crystal & symmetry & system & theory & remark & spin density integrated over the atom's Voronoi cell [electrons] \\
\hline
diamond cubic silicon & - & zirconium in an interstitial position, charge +2, spin 1, about C3v symmetry, nucleus: Zr with 10 Si at 2.52 to 2.85 Å, part of the defect and with the most spin & PBEsol on HSE06 geometries & - & 0.401 \\
4H-SiC & P63mc & P on C's site next to interstitial H, 4H polytype, charge +1, spin 1/2, on the hexagonal site of C, about Cs symmetry, nucleus: C with 4 Si at 1.86 to 1.90 Å, 4.8 Å from the atom with the most spin & r2SCAN on HSE06 geometries & this charge is never the stable one & 0.028 \\
monoclinic hafnium oxide & - & substitutional chromium impurity at the hafnium site, charge 0, spin 1, about C1 symmetry, nucleus: Hf with 7 O at 2.05 to 2.26 Å, 3.28 Å from the atom with the most spin & DD-PBE0 on HSE06 geometries & - & 0.004 \\
β-silicon nitride & - & substitutional iron impurity at the silicon site, charge 0, spin 2, about Cs symmetry, nucleus: Fe with 4 N at 1.81 to 1.86 Å, part of the defect and with the most spin & r2SCAN on HSE06 geometries & the ground state is unsure & 3.269 \\
alpha-quartz silica & P3_221, trigonal & substitutional iron impurity at the silicon site, charge -1, spin 5/2, about C2 symmetry, nucleus: Si with 4 O at 1.58 to 1.63 Å, 3.14 Å from the atom with the most spin, mean of 2 alike & r2SCAN on HSE06 geometries & - & 0.015 \\